Simulation summary

crystal; symmetry; system; theory; remark; result
Hf2AlSi2; Immm; -; OFR2; -; density of states within about 0.2 eV of the Fermi level 0.410 states/eV per atom
Ta5Mo2; -; (0001)-cut slab, about 13 Å thick ({111} on the underlying cubic axes); MS0; -; density of states within about 0.2 eV of the Fermi level 1.117 states/eV per atom
YPd2Ga (100) surface; Pnma; 7.3 Å film; r2SCAN+D3(BJ)-ATM; doubtful; density of states within about 0.2 eV of the Fermi level 0.598 states/eV per atom
Pd13Ni2 (100) surface; P-1; 9.3 Å film; HISS; -; "density of states within about 0.2 eV of the Fermi level 0.297 states/eV per atom; spin polarisation near the Fermi level -45.63 %; largest spin moment on one atom 1.609 μB"
LaAuIn; -; (001)-cut slab, about 12 Å thick (on the ordered crystal's own axes); PBEsol; -; density of states within about 0.2 eV of the Fermi level 0.754 states/eV per atom
Ta2Ru3IrAl2 (110) surface; P4mm; 10.8 Å film; PBEsol; -; density of states within about 0.2 eV of the Fermi level 0.354 states/eV per atom
ScFe4Si2 (001) surface; P4_2/mnm; 7.4 Å film; PBEsol; -; "density of states within about 0.2 eV of the Fermi level 0.881 states/eV per atom; spin polarisation near the Fermi level -8.61 %; largest spin moment on one atom 2.030 μB"
YPt2Ga; -; (10-10)-cut slab, about 11 Å thick (on the ordered crystal's own axes); HSE06; -; density of states within about 0.2 eV of the Fermi level 0.364 states/eV per atom
Ba3Sr3Mg2 (010) surface; Immm; 8.9 Å film; PBEsol; -; density of states within about 0.2 eV of the Fermi level 1.352 states/eV per atom
FePd2Ni6 (100) surface; C2/m; 10.2 Å film; HISS; doubtful: the run may have ended in a false, metastable or unconverged electronic or spin state; "density of states within about 0.2 eV of the Fermi level 0.192 states/eV per atom; spin polarisation near the Fermi level 6.49 %; largest spin moment on one atom 3.398 μB"
Mg4ZnIn5; P4/mmm; (101) surface, 12.6 Å film; r2SCAN; doubtful; density of states within about 0.2 eV of the Fermi level 0.375 states/eV per atom
BaLaTe2 (11-20) surface; R-3m; 4.6 Å film; HSE06; -; density of states within about 0.2 eV of the Fermi level 0.723 states/eV per atom
BaPtZn; P63/mmc; -; PBEsol; -; density of states within about 0.2 eV of the Fermi level 0.463 states/eV per atom
MoIr3; P6_3/mmc; -; WC; -; density of states within about 0.2 eV of the Fermi level 0.594 states/eV per atom
Sr8Ag (001) surface; I4/mmm; 8.8 Å film; PBEsol; doubtful; density of states within about 0.2 eV of the Fermi level 1.139 states/eV per atom
SrCa2Ga2 (100) surface; P4/mbm; 12.3 Å film; v2-sregTM; doubtful; density of states within about 0.2 eV of the Fermi level 0.874 states/eV per atom
Y3Pd2Zn (10-10) surface; P-3m1; 8.5 Å film; r2SCAN; -; density of states within about 0.2 eV of the Fermi level 0.647 states/eV per atom
Co2Ni3As2; -; (010) film, about 11 Å thick (on the ordered crystal's own axes); r2SCAN; doubtful: the cell isn't fully relaxed; "density of states within about 0.2 eV of the Fermi level 0.605 states/eV per atom; spin polarisation near the Fermi level -27.34 %; largest spin moment on one atom 1.773 μB"
TiNb2As; I-4; (110) surface, 14.4 Å film; PBEsol; -; density of states within about 0.2 eV of the Fermi level 0.891 states/eV per atom
MgIn2 (010) surface; Cm; 5.0 Å film; WC; doubtful; density of states within about 0.2 eV of the Fermi level 0.337 states/eV per atom
Sc3Zr2N4; R-3m; (10-11) surface, 5.5 Å film; LDA; -; density of states within about 0.2 eV of the Fermi level 0.782 states/eV per atom
WSnS2Se2; Cm; ultrathin sheet, 2 layers; r2SCAN+SOC; -; density of states within about 0.2 eV of the Fermi level 0.311 states/eV per atom
CoPt8; I4/mmm; -; r2SCAN; -; "density of states within about 0.2 eV of the Fermi level 1.036 states/eV per atom; spin polarisation near the Fermi level -16.95 %; shear modulus (Hill average) 86.05 GPa; Young's modulus (Hill average) 232.4 GPa; elastic constant C11 384.0 GPa; elastic constant C12 173.2 GPa"
HfZr2Rh3; -; (001)-cut slab, about 15 Å thick (on the ordered crystal's own axes), with Ir for the outermost Rh; HSE06; -; density of states within about 0.2 eV of the Fermi level 0.299 states/eV per atom